Calculated properties

Calculations on ZrBa2Te2Se2 (space group Pbam, No. 55) (temperature: 900, bands: hse06, carriers: electrons, doping: 19) with r2SCAN's bands fitted to HSE06's (with spin-orbit coupling) yield a bandgap of the input band structure (HSE06 with SOC) of 1.07 eV.
Calculations on Mg2GeTe4 (space group Pnma, No. 62) (temperature: 900, bands: hse06, carriers: holes, doping: 19) with r2SCAN's bands fitted to HSE06's (with spin-orbit coupling) yield a bandgap of the input band structure (HSE06 with SOC) of 0.93 eV.